Within HSE06+D3(BJ), W substituting for Bi (site 1 of 2) in InBi4Te7 (P-3m1) (8.33% W) is found to have an electronic DOS in a window of about ±0.4 eV centered on the Fermi energy of 0.164 states/eV per atom.
Within PBEsol, the neutral Ba vacancy in rhombohedral Ba1 In1 Ir1 Zn1 (#160) (32 atoms per supercell) is found to have an electronic DOS in a window of about ±0.4 eV centered on the Fermi energy of 0.578 states/eV per atom.
tetragonal Fe1 Ni14 Si1 (#123) was studied in GAM, where its electronic DOS in a window of about ±0.4 eV centered on the Fermi energy equals 1.226 states/eV per atom, its degree of spin polarisation around E$_{F}$ equals -67.67 % and its maximum atom-resolved spin moment equals 3.037 μB.
Within HSE06+D3(BJ), I at the Te position in 1T-silicon ditelluride (sublattice concentration 1/36) (remark: doubtful) is found to have an electronic DOS in a window of about ±0.4 eV centered on the Fermi energy of 0.271 states/eV per atom.